Relaxed structures from a DFT study of Y substituting for Hf at the (-111) twin boundary in monoclinic HfO2

They can include metastable forms and reference structures, such as a clean host or a free molecule. Learned potentials proposed many of the starting structures, and made any amorphous part.

A periodic cell (119 Hf, 240 O and 1 Y atoms, charge -1), relaxed in r2SCAN:
360
Lattice="10.2331 -6.5272 0 9.9524 6.5272 0 3.0351 1.2752 31.4417" pbc="T T T"
O 1.607 0.698 0.108
O 8.336 0.697 0.107
O 15.065 0.696 0.108
O 9.972 -2.743 0.336
O 6.468 3.784 0.335
O 13.197 3.785 0.335
O 6.226 -0.585 0.53
O 12.955 -0.585 0.531
O 9.45 5.943 0.531
Hf 9.906 -4.95 0.586
Hf 6.402 1.576 0.586
Hf 13.13 1.575 0.585
Hf 8.236 -1.391 0.797
Hf 14.965 -1.391 0.796
Hf 11.46 5.137 0.797
Hf 5.023 -2.082 1.195
Hf 11.752 -2.083 1.193
Hf 8.248 4.445 1.193
O 6.945 -2.949 1.303
O 13.674 -2.95 1.302
Hf 3.223 1.535 1.311
Hf 9.952 1.535 1.309
Hf 16.68 1.535 1.309
O 10.169 3.578 1.303
O 3.436 -0.626 1.644
O 10.165 -0.626 1.643
O 16.894 -0.626 1.643
O 11.471 -4.099 1.895
O 7.967 2.428 1.895
O 14.695 2.428 1.895
O 8.69 -4.915 2.213
O 5.186 1.612 2.213
O 11.914 1.611 2.212
O 7.958 -0.936 2.856
O 14.687 -0.936 2.854
O 11.183 5.592 2.855
O 5.18 -1.773 3.238
O 11.908 -1.773 3.236
O 8.404 4.754 3.236
O 2.985 1.327 3.482
O 9.714 1.327 3.481
O 16.442 1.327 3.481
Hf 3.167 -0.86 3.768
Hf 9.895 -0.86 3.766
Hf 16.624 -0.861 3.766
O 9.736 -2.899 3.885
O 6.231 3.627 3.885
O 12.959 3.627 3.883
Hf 11.687 -3.816 4.039
Hf 8.182 2.711 4.038
Hf 14.91 2.711 4.038
Hf 8.443 -4.459 4.209
Hf 4.938 2.068 4.211
Hf 11.667 2.068 4.209
O 10.391 -5.344 4.387
O 6.886 1.183 4.386
O 13.614 1.182 4.386
Hf 13.428 -0.852 4.462
Hf 6.698 -0.85 4.465
Hf 9.923 5.677 4.463
O 6.929 -3.041 4.774
O 13.657 -3.041 4.774
O 10.153 3.486 4.773
O 4.707 0.043 4.973
O 11.435 0.042 4.972
O 18.165 0.042 4.97
O 15.35 -0.752 5.356
O 8.622 -0.749 5.359
O 11.846 5.775 5.359
O 11.477 -3.354 6.027
O 7.971 3.172 6.026
O 14.699 3.174 6.025
O 8.674 -4.18 6.395
O 5.167 2.348 6.397
O 11.897 2.345 6.394
O 6.448 -1.073 6.613
O 13.177 -1.074 6.611
O 9.673 5.454 6.612
Hf 6.686 -3.267 6.921
Hf 13.413 -3.267 6.926
Hf 9.91 3.261 6.921
O 2.99 1.224 7.028
O 9.72 1.225 7.033
O 16.447 1.225 7.023
Hf 4.936 0.335 7.177
Hf 11.669 0.333 7.169
Hf 18.398 0.335 7.17
Hf 1.693 -0.329 7.365
Hf 8.421 -0.327 7.363
Hf 15.15 -0.327 7.36
O 3.643 -1.22 7.495
O 10.37 -1.218 7.491
O 17.099 -1.218 7.489
Hf 10.181 -3.254 7.611
Hf 6.674 3.275 7.609
Hf 13.403 3.271 7.609
O 10.422 -5.445 7.915
O 6.911 1.082 7.913
O 13.642 1.08 7.913
O 8.195 -2.341 8.126
O 14.923 -2.341 8.128
O 11.419 4.182 8.126
O 12.119 -3.165 8.504
O 8.614 3.368 8.497
O 15.343 3.359 8.498
O 4.73 0.765 9.171
O 11.473 0.755 9.168
O 18.194 0.762 9.157
O 1.932 -0.043 9.549
O 8.656 -0.036 9.549
O 15.384 -0.039 9.545
O 9.934 -3.478 9.749
O 6.436 3.05 9.751
O 13.164 3.05 9.753
O 6.474 -1.175 10.13
O 13.206 -1.182 10.149
Hf 13.393 0.848 10.069
Hf 6.656 0.858 10.063
Hf 20.132 0.865 10.073
O 9.706 5.353 10.146
Hf 8.423 -2.062 10.319
Hf 15.152 -2.061 10.325
Hf 11.651 4.463 10.325
Hf 11.907 -2.725 10.509
Hf 8.408 3.826 10.492
Hf 15.13 3.825 10.493
O 13.869 -3.619 10.647
O 10.357 2.901 10.632
O 17.08 2.91 10.638
Hf 3.443 0.874 10.781
Hf 10.197 0.863 10.761
Hf 16.921 0.867 10.753
O 10.38 -1.321 11.039
O 17.111 -1.32 11.047
O 13.604 5.214 11.049
O 11.688 -4.745 11.285
O 8.186 1.777 11.286
O 14.91 1.777 11.29
O 18.84 0.948 11.643
O 5.402 0.94 11.666
O 12.139 0.941 11.677
O 8.175 -1.59 12.305
O 14.914 -1.576 12.31
O 11.416 4.887 12.316
O 12.118 -2.421 12.644
O 8.635 4.106 12.63
O 15.351 4.105 12.627
O 3.194 0.633 12.904
O 9.938 0.633 12.878
O 16.653 0.632 12.881
O 9.907 -3.565 13.194
Hf 10.142 -1.529 13.21
Hf 16.871 -1.528 13.227
O 6.434 2.961 13.21
O 13.153 2.955 13.232
Hf 13.37 5.004 13.224
Hf 8.354 2.087 13.328
Hf 15.073 2.089 13.337
Hf 11.843 -4.416 13.452
Hf 5.141 1.402 13.706
Hf 11.865 1.402 13.74
Hf 18.587 1.391 13.697
Hf 6.967 -1.569 13.939
Hf 13.687 -1.576 13.931
O 20.552 0.541 13.866
Hf 10.186 4.971 13.935
O 7.157 0.598 13.994
O 13.869 0.597 14.022
O 13.738 -3.734 14.111
O 10.13 2.735 14.207
O 16.853 2.756 14.186
O 5.046 -0.69 14.418
O 18.47 -0.692 14.422
O 11.755 -0.712 14.451
O 8.88 -1.311 14.769
O 15.587 -1.333 14.796
O 12.098 5.229 14.782
O 11.585 -3.773 15.505
O 5.298 2.21 15.581
O 12.042 2.233 15.596
O 18.747 2.211 15.563
O 8.024 3.318 15.792
O 14.783 3.256 15.796
O 6.931 -1.929 16.12
O 13.556 -1.938 16.112
O 10.151 4.611 16.122
O 3.502 0.351 16.253
O 10.25 0.396 16.255
O 16.94 0.363 16.254
Hf 13.599 -4.124 16.373
Hf 16.818 2.442 16.408
Hf 10.073 2.473 16.411
Hf 4.99 -1.117 16.59
Hf 18.417 -1.132 16.577
Hf 11.743 -0.963 16.64
Hf 8.408 -0.538 16.781
Hf 15.132 -0.532 16.789
Hf 11.628 6 16.807
Hf 10.142 -4.166 17.029
O 6.405 0.322 17.007
O 19.875 0.321 16.98
O 13.154 0.376 17.074
Hf 6.607 2.409 17.063
Hf 13.36 2.451 17.081
O 9.95 -1.982 17.274
O 16.555 -1.929 17.364
O 13.078 4.591 17.38
O 8.507 1.518 17.474
O 12.053 -5.005 17.644
O 15.27 1.521 17.606
O 4.539 2.526 17.996
O 18.068 2.52 17.985
O 11.31 2.574 18.005
O 12.091 -1.738 18.543
O 8.546 4.817 18.55
O 15.283 4.818 18.554
O 8.154 -0.966 18.843
O 14.852 -0.838 18.931
O 11.341 5.691 18.93
O 10.317 -3.928 19.21
O 13.545 2.602 19.235
O 6.721 2.658 19.183
Hf 10.121 -1.757 19.47
Hf 16.818 -1.743 19.511
O 10.427 0.266 19.483
Hf 13.332 4.798 19.528
O 3.565 0.311 19.571
O 17.035 0.318 19.556
Y 8.334 1.205 19.738
Hf 11.837 -5.327 19.762
Hf 15.07 1.191 19.757
Hf 4.836 1.872 19.946
Hf 11.581 1.869 19.942
Hf 18.304 1.878 19.94
O 16.351 2.739 20.141
O 13.114 -3.793 20.186
Hf 13.333 -1.754 20.173
Hf 6.619 -1.744 20.161
O 9.724 2.788 20.23
Hf 9.842 4.779 20.169
O 6.292 0.388 20.509
O 13.119 0.426 20.499
O 19.825 0.45 20.493
O 8.598 -2.635 20.73
O 15.3 -2.623 20.734
O 11.867 3.933 20.752
O 11.388 -1.821 21.076
O 18.12 -1.809 21.075
O 14.626 4.688 21.083
O 15.291 0.711 21.748
O 8.544 0.629 21.833
O 11.775 7.222 21.755
O 4.613 1.571 22.137
O 11.363 1.553 22.129
O 18.076 1.561 22.123
O 6.839 -1.559 22.345
O 13.564 -1.543 22.345
O 10.062 4.992 22.338
Hf 6.614 0.637 22.642
Hf 13.333 0.643 22.639
Hf 20.06 0.646 22.638
O 10.307 -3.843 22.725
O 6.802 2.687 22.706
O 13.532 2.682 22.742
Hf 8.351 -2.947 22.902
Hf 15.073 -2.949 22.904
Hf 11.573 3.579 22.891
Hf 11.597 -2.295 23.065
Hf 8.096 4.228 23.059
Hf 14.827 4.227 23.068
O 9.653 -1.42 23.3
O 16.377 -1.407 23.257
Hf 3.112 0.637 23.334
Hf 9.832 0.637 23.344
Hf 16.571 0.638 23.334
O 12.873 5.121 23.267
O 13.105 -3.699 23.65
O 9.607 2.828 23.643
O 16.333 2.82 23.65
O 5.098 -0.285 23.862
O 11.831 -0.284 23.864
O 18.553 -0.28 23.857
O 14.625 0.574 24.231
O 21.347 0.584 24.234
O 7.879 0.603 24.27
O 15.284 -3.434 24.899
O 11.776 3.099 24.898
O 18.504 3.087 24.901
O 11.367 -2.612 25.265
O 7.859 3.916 25.255
O 14.589 3.916 25.263
O 3.349 0.855 25.492
O 10.08 0.856 25.51
O 16.806 0.852 25.495
Hf 13.34 -3.491 25.804
O 6.829 -1.454 25.831
O 13.56 -1.454 25.827
Hf 9.836 3.035 25.801
Hf 16.565 3.036 25.805
O 10.052 5.074 25.824
Hf 11.595 -0.587 26.019
Hf 18.325 -0.589 26.019
Hf 14.821 5.941 26.021
Hf 8.106 0.096 26.223
Hf 14.835 0.094 26.21
Hf 11.329 6.622 26.21
O 6.13 0.971 26.43
O 12.867 0.972 26.408
O 19.594 0.97 26.412
Hf 9.846 -3.507 26.46
Hf 6.341 3.019 26.462
Hf 13.068 3.021 26.457
O 9.621 -1.323 26.742
O 16.351 -1.321 26.738
O 12.846 5.209 26.737
O 11.821 -4.406 27.044
O 8.313 2.128 27.049
O 15.045 2.122 27.043
O 14.613 -3.547 27.422
O 11.108 2.98 27.42
O 17.838 2.976 27.423
O 11.843 -1.257 27.963
O 18.571 -1.258 27.962
O 15.065 5.266 27.965
O 7.894 -0.226 28.37
O 14.622 -0.226 28.359
O 11.118 6.3 28.359
O 10.087 -3.299 28.6
O 6.579 3.23 28.603
O 13.308 3.228 28.598
Hf 9.806 -1.117 28.897
Hf 16.533 -1.116 28.895
Hf 13.029 5.41 28.894
O 3.286 0.951 28.984
O 10.015 0.952 28.984
O 16.742 0.952 28.985
Hf 8.021 1.815 29.177
Hf 14.751 1.814 29.172
Hf 21.48 1.813 29.174
Hf 4.72 2.405 29.386
Hf 11.448 2.405 29.385
Hf 18.178 2.406 29.387
Hf 13.071 -1.157 29.554
Hf 9.566 5.369 29.553
Hf 16.293 5.368 29.556
O 6.19 0.914 29.713
O 12.92 0.914 29.711
O 19.649 0.913 29.712
O 13 -3.318 29.843
O 9.495 3.209 29.844
O 16.223 3.209 29.844
O 8.371 -1.964 30.167
O 15.097 -1.955 30.169
O 11.593 4.569 30.167
O 11.123 -0.956 30.384
O 17.851 -0.957 30.382
O 14.345 5.571 30.384
O 7.528 2.602 31.189
O 14.256 2.602 31.188
O 20.985 2.602 31.188

A periodic cell (120 Hf and 240 O atoms), relaxed in r2SCAN:
360
Lattice="10.2331 -6.5272 0 9.9524 6.5272 0 3.0351 1.2752 31.4417" pbc="T T T"
O 1.607 0.703 0.101
O 8.335 0.702 0.101
O 15.063 0.703 0.101
O 9.976 -2.737 0.327
O 6.471 3.79 0.327
O 13.2 3.791 0.327
O 6.226 -0.58 0.528
O 12.954 -0.58 0.527
O 9.45 5.947 0.528
Hf 9.905 -4.946 0.583
Hf 6.4 1.581 0.584
Hf 13.129 1.581 0.583
Hf 8.234 -1.387 0.795
Hf 14.962 -1.387 0.794
Hf 11.458 5.14 0.795
Hf 5.022 -2.075 1.199
Hf 11.751 -2.076 1.197
Hf 8.247 4.451 1.196
O 6.943 -2.945 1.294
O 13.672 -2.945 1.294
Hf 3.222 1.539 1.309
Hf 9.951 1.539 1.308
Hf 16.679 1.539 1.308
O 10.168 3.582 1.295
O 3.435 -0.622 1.642
O 10.163 -0.622 1.642
O 16.892 -0.622 1.641
O 11.471 -4.095 1.893
O 7.966 2.432 1.891
O 14.694 2.433 1.892
O 8.69 -4.907 2.208
O 5.184 1.62 2.209
O 11.913 1.618 2.208
O 7.958 -0.937 2.854
O 14.687 -0.937 2.852
O 11.183 5.591 2.853
O 5.18 -1.769 3.238
O 11.908 -1.77 3.237
O 8.404 4.757 3.236
O 2.986 1.33 3.479
O 9.715 1.33 3.478
O 16.443 1.33 3.478
Hf 3.167 -0.856 3.768
Hf 9.894 -0.857 3.766
Hf 16.624 -0.857 3.764
O 9.737 -2.896 3.888
O 6.232 3.631 3.886
O 12.961 3.631 3.885
Hf 11.687 -3.814 4.039
Hf 8.181 2.713 4.037
Hf 14.91 2.713 4.038
Hf 8.444 -4.456 4.208
Hf 4.939 2.071 4.21
Hf 11.668 2.071 4.207
O 10.391 -5.342 4.383
O 6.885 1.185 4.381
O 13.614 1.184 4.382
Hf 6.699 -0.847 4.465
Hf 13.429 -0.849 4.462
Hf 9.925 5.679 4.463
O 6.93 -3.04 4.775
O 13.658 -3.04 4.776
O 10.154 3.487 4.774
O 4.707 0.046 4.975
O 11.436 0.045 4.973
O 18.165 0.045 4.971
O 8.622 -0.744 5.359
O 15.351 -0.747 5.356
O 11.847 5.78 5.359
O 11.48 -3.358 6.03
O 7.974 3.168 6.028
O 14.702 3.171 6.027
O 8.677 -4.179 6.397
O 5.169 2.349 6.399
O 11.899 2.347 6.396
O 6.451 -1.072 6.615
O 13.18 -1.074 6.612
O 9.676 5.455 6.612
Hf 6.69 -3.266 6.921
Hf 13.416 -3.266 6.926
Hf 9.914 3.261 6.92
O 2.994 1.225 7.037
O 9.723 1.226 7.04
O 16.451 1.226 7.032
Hf 4.939 0.336 7.178
Hf 11.671 0.333 7.167
Hf 18.401 0.335 7.169
Hf 1.696 -0.328 7.364
Hf 8.424 -0.327 7.363
Hf 15.154 -0.327 7.359
O 3.645 -1.22 7.495
O 10.372 -1.219 7.49
O 17.101 -1.218 7.489
Hf 10.184 -3.254 7.612
Hf 6.677 3.275 7.609
Hf 13.406 3.272 7.609
O 10.426 -5.446 7.92
O 6.914 1.081 7.919
O 13.645 1.08 7.917
O 8.197 -2.341 8.132
O 14.925 -2.34 8.133
O 11.421 4.184 8.131
O 12.123 -3.162 8.508
O 8.618 3.37 8.499
O 15.346 3.363 8.5
O 11.477 0.748 9.172
O 4.735 0.759 9.179
O 18.202 0.756 9.163
O 15.388 -0.041 9.55
O 1.936 -0.042 9.558
O 8.661 -0.039 9.555
O 9.939 -3.48 9.755
O 6.44 3.049 9.755
O 13.168 3.049 9.757
O 6.48 -1.176 10.142
Hf 13.397 0.846 10.067
Hf 6.66 0.857 10.065
Hf 20.139 0.864 10.075
O 13.21 -1.182 10.162
O 9.711 5.352 10.155
Hf 8.428 -2.065 10.319
Hf 15.156 -2.063 10.324
Hf 11.656 4.462 10.324
Hf 11.912 -2.728 10.51
Hf 8.414 3.824 10.49
Hf 15.137 3.825 10.49
O 10.361 2.899 10.636
O 17.084 2.906 10.642
O 13.872 -3.621 10.651
Hf 3.45 0.873 10.786
Hf 10.204 0.86 10.76
Hf 16.929 0.863 10.75
O 10.386 -1.326 11.05
O 17.113 -1.324 11.054
O 13.609 5.212 11.059
O 11.692 -4.747 11.3
O 8.191 1.775 11.288
O 14.916 1.774 11.29
O 5.408 0.945 11.677
O 12.145 0.944 11.684
O 18.848 0.944 11.652
O 8.183 -1.602 12.316
O 14.918 -1.588 12.321
O 11.422 4.883 12.325
O 8.639 4.102 12.635
O 15.357 4.1 12.634
O 12.125 -2.426 12.66
O 3.201 0.633 12.916
O 9.945 0.629 12.884
O 16.661 0.627 12.886
O 9.911 -3.57 13.21
Hf 10.148 -1.534 13.213
Hf 16.876 -1.533 13.225
O 6.445 2.958 13.236
O 13.16 2.954 13.249
Hf 13.378 5.003 13.225
Hf 8.363 2.078 13.323
Hf 15.078 2.079 13.324
Hf 11.849 -4.42 13.457
Hf 5.153 1.397 13.716
Hf 11.869 1.404 13.739
Hf 18.594 1.384 13.699
Hf 6.975 -1.576 13.941
Hf 13.694 -1.579 13.936
O 20.555 0.54 13.887
Hf 10.194 4.964 13.936
O 7.163 0.589 13.994
O 13.873 0.595 14.029
O 13.742 -3.743 14.142
O 10.13 2.733 14.217
O 16.846 2.745 14.203
O 5.054 -0.696 14.429
O 18.473 -0.71 14.439
O 11.759 -0.712 14.463
O 8.886 -1.314 14.784
O 15.591 -1.335 14.808
O 12.104 5.231 14.792
O 11.588 -3.75 15.526
O 5.319 2.209 15.602
O 12.034 2.236 15.61
O 18.747 2.205 15.574
O 8.054 3.262 15.847
O 14.785 3.276 15.833
O 6.943 -1.94 16.139
O 13.56 -1.946 16.136
O 10.156 4.606 16.135
O 16.95 0.35 16.282
O 3.516 0.351 16.267
O 10.227 0.399 16.262
Hf 13.617 -4.123 16.381
Hf 16.817 2.435 16.413
Hf 10.076 2.472 16.428
Hf 4.992 -1.129 16.588
Hf 18.425 -1.136 16.584
Hf 11.737 -0.969 16.631
Hf 8.412 -0.546 16.784
Hf 15.135 -0.545 16.793
Hf 11.634 5.999 16.801
Hf 10.144 -4.169 17.031
O 6.437 0.315 16.991
O 19.878 0.32 16.994
O 13.146 0.369 17.066
Hf 6.625 2.386 17.092
Hf 13.358 2.446 17.087
O 9.924 -1.975 17.305
O 16.562 -1.953 17.383
O 13.073 4.59 17.389
O 12.064 -5.005 17.649
O 8.539 1.504 17.621
O 15.262 1.509 17.606
O 4.59 2.523 18.014
O 18.062 2.529 17.996
O 11.312 2.564 18.024
O 12.063 -1.697 18.558
O 8.544 4.826 18.558
O 15.277 4.831 18.561
O 8.146 -0.875 18.907
O 14.846 -0.845 18.935
O 11.342 5.688 18.94
O 10.317 -3.93 19.218
O 6.817 2.597 19.246
O 13.543 2.607 19.245
Hf 10.108 -1.766 19.489
Hf 16.822 -1.741 19.516
O 10.31 0.301 19.54
Hf 13.318 4.794 19.525
O 3.573 0.307 19.581
O 17.027 0.307 19.561
Hf 11.834 -5.334 19.76
Hf 8.341 1.177 19.751
Hf 15.058 1.185 19.753
Hf 4.841 1.866 19.949
Hf 18.3 1.866 19.938
Hf 11.568 1.867 19.95
O 16.341 2.731 20.14
O 13.116 -3.793 20.167
Hf 6.606 -1.762 20.164
Hf 13.331 -1.758 20.173
O 9.605 2.727 20.16
Hf 9.822 4.769 20.168
O 6.372 0.417 20.473
O 13.089 0.428 20.484
O 19.818 0.428 20.484
O 8.585 -2.645 20.713
O 15.309 -2.638 20.721
O 11.8 3.89 20.722
O 11.383 -1.817 21.07
O 18.118 -1.811 21.079
O 14.62 4.708 21.08
O 8.553 0.692 21.738
O 15.275 0.703 21.739
O 11.77 7.224 21.748
O 4.621 1.556 22.119
O 11.343 1.561 22.117
O 18.072 1.56 22.115
O 6.84 -1.548 22.327
O 13.561 -1.544 22.331
O 10.058 4.983 22.332
Hf 6.604 0.64 22.631
Hf 13.329 0.645 22.635
Hf 20.057 0.643 22.636
O 10.3 -3.842 22.715
O 6.796 2.683 22.716
O 13.521 2.686 22.719
Hf 8.345 -2.952 22.899
Hf 15.073 -2.952 22.902
Hf 11.567 3.579 22.904
Hf 11.595 -2.298 23.064
Hf 8.091 4.228 23.068
Hf 14.822 4.228 23.069
O 9.642 -1.408 23.248
O 16.368 -1.406 23.246
O 12.865 5.121 23.25
Hf 3.107 0.636 23.332
Hf 9.836 0.635 23.331
Hf 16.564 0.636 23.33
O 13.105 -3.703 23.634
O 9.599 2.823 23.636
O 16.328 2.823 23.634
O 5.094 -0.282 23.846
O 11.819 -0.279 23.846
O 18.546 -0.28 23.848
O 7.889 0.577 24.22
O 14.617 0.578 24.221
O 21.344 0.58 24.225
O 15.278 -3.43 24.89
O 11.773 3.097 24.891
O 18.502 3.095 24.888
O 11.36 -2.606 25.245
O 7.854 3.921 25.247
O 14.583 3.921 25.248
O 3.345 0.855 25.481
O 10.072 0.855 25.482
O 16.8 0.855 25.48
Hf 13.339 -3.489 25.8
O 6.826 -1.452 25.814
O 13.553 -1.451 25.813
Hf 9.834 3.038 25.802
Hf 16.564 3.038 25.801
O 10.048 5.076 25.814
Hf 11.594 -0.586 26.018
Hf 18.322 -0.585 26.019
Hf 14.818 5.942 26.019
Hf 8.103 0.096 26.21
Hf 14.831 0.097 26.21
Hf 11.326 6.624 26.211
O 6.134 0.975 26.395
O 12.862 0.975 26.396
O 19.59 0.975 26.398
Hf 9.844 -3.504 26.456
Hf 6.339 3.023 26.458
Hf 13.067 3.023 26.458
O 9.619 -1.318 26.729
O 16.347 -1.317 26.729
O 12.843 5.21 26.73
O 11.817 -4.4 27.031
O 8.312 2.127 27.032
O 15.041 2.127 27.032
O 14.612 -3.55 27.409
O 11.107 2.977 27.411
O 17.836 2.977 27.409
O 11.841 -1.254 27.954
O 18.569 -1.255 27.954
O 15.065 5.274 27.954
O 7.891 -0.221 28.348
O 14.619 -0.221 28.349
O 11.114 6.306 28.349
O 10.084 -3.296 28.589
O 6.579 3.231 28.59
O 13.308 3.231 28.59
Hf 9.804 -1.111 28.89
Hf 16.532 -1.111 28.89
Hf 13.028 5.416 28.891
O 3.282 0.957 28.977
O 10.01 0.957 28.977
O 16.739 0.957 28.976
Hf 8.02 1.819 29.174
Hf 14.749 1.818 29.174
Hf 21.477 1.819 29.174
Hf 4.718 2.409 29.385
Hf 11.447 2.409 29.386
Hf 18.176 2.41 29.384
Hf 13.07 -1.155 29.551
Hf 9.565 5.372 29.552
Hf 16.294 5.372 29.551
O 6.19 0.918 29.704
O 12.918 0.917 29.704
O 19.646 0.918 29.704
O 12.996 -3.313 29.836
O 9.492 3.214 29.836
O 16.22 3.214 29.836
O 8.367 -1.961 30.147
O 15.095 -1.959 30.148
O 11.591 4.569 30.15
O 11.121 -0.953 30.377
O 17.85 -0.953 30.376
O 14.346 5.575 30.377
O 7.527 2.603 31.183
O 14.255 2.604 31.182
O 20.984 2.603 31.183
